First-principles data

Q: What does r²SCAN+rVV10 give for the (101) facet of LiPd2Al in I4/mmm, #139?
A: The surface energy is 1.6 J/m2.

Task: estimate the r²SCAN+rVV10 result for Ir4Si3As2Te3 in Pc, #7.
Answer: shear modulus 104 GPa and Young's modulus 255 GPa

Q: What does DFT-HSE06 give for KPt3In5Ga in P-3m1, #164?
A: The calculated band gap is 0.0 eV.

Q: What does DFT-PBEsol give for filled β-Mn-type Mo3Re2C?
A: The shear modulus is 58 GPa and the Young's modulus is 165 GPa.

Task: estimate the DFT-r2SCAN result for Hf2O(AsO4)2 in C2/m.
Answer: energy of formation -2.5 eV/atom

Task: estimate the r²SCANh result for Sr23CuW7ReO48 in P-1.
Answer: net moment 0.0 μB/atom

Task: estimate the r²SCAN+rVV10 result for Mg3In4Se9 in C2, #5.
Answer: bulk modulus 34 GPa

Q: What does DFT-r2SCAN give for the (112) facet of ZrIrGa2 in Cmcm, #63?
A: The surface energy is 1.5 J/m2.

Q: What does DFT-r2SCAN give for the (10-17) facet of ScCuSb in R3m, #160?
A: The surface energy is 1.1 J/m2.

Task: estimate the r²SCAN+rVV10 result for GeSiSe4 in I-4, #82.
Answer: shear modulus 16 GPa and Young's modulus 40 GPa

Task: estimate the r²SCAN+rVV10 result for Mg10Sb2Te7 in Imm2, #44.
Answer: bulk modulus 38 GPa

Task: estimate the DFT-r2SCAN result for the (20-1) facet of LiBa24Sb6I29 in C2/m, #12 (remark: may be polar).
Answer: surface energy 0.2 J/m2

Q: What does DFT-r2SCAN give for the (11-20) surface of Zr2WRe3 in R-3?
A: The surface energy is 2.9 J/m2.

Q: What does DFT-r2SCAN give for Y2ScPt2 in R-3?
A: The energy of formation is -1.1 eV/atom.

Q: What does DFT-r2SCAN give for AgMg15O16 in I4/mmm, #139?
A: The shear modulus is 105 GPa and the Young's modulus is 260 GPa.

Task: estimate the DFT-r2SCAN result for the (110) surface of Mg2Co5SiB2 in P4/mbm (no spin).
Answer: surface energy 2.5 J/m2

Q: What does r²SCAN+rVV10 give for the (0001) facet of CsMgBi in P63/mmc, #194?
A: The surface energy is 0.3 J/m2.

Task: estimate the DFT-r2SCAN result for the (0001) facet of HgAl2S3 in P-3m1, #164.
Answer: work function 7.6 eV

Task: estimate the DFT-r2SCAN result for Zn2Ga4Se5S3 in P21, #4.
Answer: bulk modulus 49 GPa

Task: estimate the r²SCAN+rVV10 result for LiSbSe2 in Fd-3m, #227.
Answer: energy of formation -0.7 eV/atom

Task: estimate the DFT-r2SCAN result for the (001) facet of Ge4Si5O18 in C2, #5.
Answer: ionization energy 8.9 eV

Q: What does r²SCAN+rVV10 give for AgGaP2S6 in C2 (orbitals: Ag Ga P S)?
A: The calculated excess of a free layer's least direct gap over its band gap is 0.18 eV, the depth of a free layer's highest filled level below the vacuum's is 6.04 eV, the step in the vacuum level across a free layer is 0.00 eV, the calculated excess of a free layer's band gap over the crystal's is 0.42 eV and the net moment of a free layer is 0 μB per nm².

Q: What does r²SCAN+rVV10 give for K6Na3Al3Sb2As4 in Ibam, #72?
A: The energy of formation is -0.7 eV/atom.

Q: What does DFT-HSE06 give for LiBa3LuSi2N6 in Cc, #9?
A: The calculated band gap is 2.9 eV.